Simulation summary

| Crystal | Symmetry | Case | Method | Remark | Result |
|---|---|---|---|---|---|
| CuAu-I ordered In0.5Ga0.5As | - | vacant Ga site neighboring Ga-site Si, ordered alloy structure | HSE06 hybrid DFT | Si_Ga–v_Ga can rearrange into a lower defect; v_Ga can rearrange into a lower defect | association energy (> 0 is attractive) for p-type limit, EF = Ev 0.37 eV; association energy (> 0 is attractive) for EF = Ev + Eg/2 0.69 eV; association energy (> 0 is attractive) for neutral defects 1.00 eV |
| ZnO | - | O-site S neighboring O-site Cl | r2SCAN meta-GGA | - | association energy (> 0 is attractive) for Cl(O)[+] + S(O)[0] ⇌ (Cl(O)–S(O))[+] -0.05 eV |
| alpha-Sr2P2O7(001) surface | - | SrO2 termination above P | r2SCAN meta-GGA | - | γ_surf 1.00 J m⁻² |
| GaNbO4(100) surface | #12 | O termination above Nb | r2SCAN meta-GGA | - | occupied surface-state energy referenced to the valence band top 0.58 eV; direction-averaged surface stress (tensile positive) -0.5 N/m |
| AgInSeS | Cc | (11-1) surface, ending in Ag over S, from the bulk band edges | HSE06 hybrid DFT | - | E_vac − E_VBM 6.02 eV |
| beta-Si3N4 | #176 | Si-site Ti neighboring Si on the N site | r2SCAN meta-GGA | - | association energy (> 0 is attractive) for Si(N)[2+] + Ti(Si)[0] ⇌ (Si(N)–Ti(Si))[2+] 1.62 eV; association energy (> 0 is attractive) for Si(N)[+] + Ti(Si)[0] ⇌ (Si(N)–Ti(Si))[+] 0.36 eV; association energy (> 0 is attractive) for Si(N)[+] + Ti(Si)[-] ⇌ (Si(N)–Ti(Si))[0] 1.58 eV; association energy (> 0 is attractive) for Si(N)[-] + Ti(Si)[-] ⇌ (Si(N)–Ti(Si))[2-] -0.11 eV |
| stannite Cu2MnSnSe4(001) surface | - | a half layer of Cu termination above 2 Se, pattern: 1 of 2 that end so, from the bulk band edges | HSE06 hybrid DFT | - | E_vac − E_VBM 5.39 eV |
| BaZnGe | #194 | neutral vacant Zn site, under zinc-rich conditions | r2SCAN meta-GGA | - | formation energy E_f 1.31 eV |
| 4H-SiC | P63mc | Fe on C's site, site 2a at 0 0 0.19 | r2SCAN with HSE06 band edges | - | no-phonon line energy for hole trapping by the defect in charge state 0 1.74 eV; relaxation energy for hole capture in charge state 0 0.46 eV; mean phonon energy Eph for capture of a hole by the 0 charge state 73 meV; lower bound to the Huang-Rhys S factor for hole capture at a centre in charge state 0 6.3; crossing-point barrier for nonradiative multiphonon hole capture by the center in charge state 0 0.91 eV; PL band maximum ħω_max for radiative capture of a VBM hole in charge state 0 1.28 eV |
| monoclinic HfO2 | P21/c | Mg on Hf's site next to Ta on Hf's site | HSE06 hybrid DFT | - | association energy (> 0 is attractive) for EF = Ev + Eg/2 0.60 eV; association energy (> 0 is attractive) for n-type limit, EF = Ec -0.32 eV; association energy (> 0 is attractive) for neutral defects 3.35 eV |
| Zn4V2O9 | #4 | O-site F, 2a position (0.01, 0.18, 0.08), optimal growth conditions for forming this defect | r2SCAN with HSE06 band edges | - | midgap formation energy -0.13 eV |
| monoclinic ZrO2 | P21/c | Al on Zr's site next to Sr on Zr's site | r2SCAN meta-GGA | the host may rearrange around Al_Zr–Sr_Zr(-1); the host may rearrange around Sr_Zr(0) | association energy (> 0 is attractive) for Al(Zr)[-] + Sr(Zr)[0] ⇌ (Al(Zr)–Sr(Zr))[-] 1.62 eV |
| SrLaZn10 | Pmmm | (010) surface, ending in half a plane of Zn over SrZn3 | r2SCAN meta-GGA | - | work function φ 3.79 eV |
| beta-Ga2O3 | C2/m | Si on Ga's site next to Sn on Ga's site | PBE0 | - | association energy (> 0 is attractive) for Si(Ga)[+] + Sn(Ga)[+] ⇌ (Si(Ga)–Sn(Ga))[2+] -0.30 eV |
| BaY2CoO5(100) surface | #62 | 2 O termination above Y | r2SCAN+U | - | occupied surface-state energy referenced to the valence band top 0.36 eV; direction-averaged surface stress (tensile positive) -0.1 N/m |
| V2SiO4(110) surface | #62 | 2 O termination above SiO, from the bulk band edges | HSE06 hybrid DFT | - | E_vac − E_VBM 5.29 eV |
| GaN | - | Zn migration by the interstitial mechanism, wurtzite, charge +2 | RPA+ on HSE06's orbitals | this method missed its lab check | activation energy for migration in the (0 0 1) plane 1.23 eV |
| Cs2NaCoCl6 | Immm | Cl migration by the vacancy mechanism, charge: -1, path: the easiest that leads in all three directions | r2SCAN+U+rVV10 on a learned potential's paths | - | 3D migration barrier 0.77 eV |
| CaGe2O5 | #2 | Ca-site Li | HSE06 hybrid DFT | further charges may be stable | charge-state transition level (0/-) referenced to the VBM 0.95 eV; charge-state transition level (0/-) under the CBM 3.67 eV |
| rhombohedral perovskite LaAlO3 | - | vacant O site | r2SCAN with HSE06 band edges | further charges may be stable | unpaired-spin count for q = +2 0.00; unpaired-spin count for q = +1 1; unpaired-spin count for q = 0 0.00 |
| AgCd2InS4(010) surface | #8 | AgCd2InS4 termination above AgCd2InS4 | r2SCAN+rVV10 | - | γ_surf 0.53 J m⁻² |
| InAt2 | #52 | - | r2SCAN+rVV10 | - | enthalpy of formation -0.41 eV per atom |
| Zr5N2 | C2/c | (20-1) surface, ending in half a plane of N over 2 Zr | r2SCAN meta-GGA | - | work function φ 4.23 eV |
| CaFe2O4-type MgAl2O4 | - | Mg interstitial | r2SCAN with HSE06 band edges | further charges may be stable | emission linewidth at room temperature for hole capture by the +1 charge state 0.88 eV |
| K2AgSb | #63 | Sb-site Sn | r2SCAN+rVV10 with HSE06 band edges | - | charge-state transition level (0/-) referenced to the VBM 1.03 eV; charge-state transition level (0/-) under the CBM 0.66 eV |
| NdGeSi | Imma | (011) surface, ending in Nd over Si | r2SCAN meta-GGA | - | direction-averaged surface stress (tensile positive) 0.8 N/m |
| brannerite-type CdV2O6 | #12 | O-site N, 4i site at (0.33, 0, 0.87) | r2SCAN with HSE06 band edges | - | zero-phonon line for electron capture in charge state 0 2.03 eV; lattice relaxation energy for electron capture by the 0 charge state 0.96 eV; average vibrational quantum for electron capture by a centre of charge 0 67 meV; Huang–Rhys factor (lower bound) for electron capture in the 0 charge state 14.4; classical ΔEb for nonradiative electron capture at charge 0 0.30 eV; vertical emission energy for radiative electron capture by the 0 state 1.07 eV |
| LaScCu2 | #123 | neutral vacant Cu site, under copper-rich conditions | r2SCAN meta-GGA | - | unrelaxed formation energy E_f 1.05 eV; Δμ_tot 0.0 μB |
| β-SnF2(001) surface | #19 | F termination above Sn | r2SCAN meta-GGA | - | γ_surf 0.25 J m⁻² |
| CuAuAl4(101) surface | #123 | Al termination above Al and CuAu | r2SCAN meta-GGA | - | γ_surf 1.30 J m⁻² |
| CuMg2GaS4(101) surface | #121 | a half layer of Cu termination above S, from the bulk band edges | HSE06 hybrid DFT | - | electron affinity (EA) 3.21 eV |
| Ca2SCl2 | #166 | - | HSE06 hybrid DFT | - | calculated monolayer energy gap 4.91 eV |